Simulation summary

| crystal | case | theory | remark | lower limit of log10 of the uptake rate on TiSi2(001) over that on SiO2 (150 °C) | lower limit of log10 of the uptake rate on TiSi2(001) over that on SiO2 (250 °C) | upper limit of log10 of the uptake rate on TiSi2(001) over that on SiO2 (150 °C) | upper limit of log10 of the uptake rate on TiSi2(001) over that on SiO2 (250 °C) |
|---|---|---|---|---|---|---|---|
| adsorbate-free C54-TiSi2(001) with respect to amorphous SiO2 with 4.1 surface OH groups/nm² | initial uptake of bis(cyclopentadienyl)dihydridomolybdenum with no inhibitor, precursor supplied at 10 Pa | transition-state theory on optB88-vdW//r2SCAN+rVV10 (no better than guessing on published processes) | r2SCAN+rVV10 missed its lab check on sticking probabilities; first steps on ideal surfaces, not a film's selectivity; one patch of a glass that a learned potential made; the limits are for a further step that takes 1 s or no time; the slab has a lower form; this approach missed its lab check on selectivity; uptake on SiO2 may be too high; uptake on TiSi2(001) may be too high | 0.0 | 1.1 | 2.9 | 3.2 |